## Hg4SSe3Te4Zn4 in No. 6
HSE06 results
remark: doubtful: it includes the strain energy of another functional's geometry
excess enthalpy over a mechanical mixture of R3m HgZnSTe and R3m HgZnSeTe: -1.377 meV/atom